{"formula": "TiReSi", "sg": "P-62m", "xc": "DFT (PBE)", "frequency of the lowest Γ-point optical mode (negative values denote imaginary frequencies) [1/cm]": 141.3}
{"formula": "Zr2HfCN2", "sg": "P-3m1", "xc": "DFT (PBEsol)", "cell volume per atom [Å³ per atom]": 12.0}
{"formula": "TiSi5C6", "sg": "P3m1", "xc": "DFT (PBE)", "cell volume per atom [Å³ per atom]": 10.9}
{"formula": "AlFe2V", "sg": "Fm-3m", "xc": "MACE-MPA-0 (machine-learned potential)", "remark": "without LO-TO splitting", "ω_max(Γ) [1/cm]": 375}